Simulation summary

compound  system  theory  result
AlN  Sc-Be pair (Sc_Al–Be_Al), defect charge +1, C1 point symmetry  PBEsol at r²SCAN's lattice  average Be–N bond length (3 bonds of the defect Be, 72-site supercell, single k-point) 1.706 angstrom
GaN  Be-In pair (Be_i–In_Ga), Cs-symmetric defect, net charge +2  HSE06 at r²SCAN's lattice  mean Be–N distance (defect Be to 3 N neighbours) 1.660 angstrom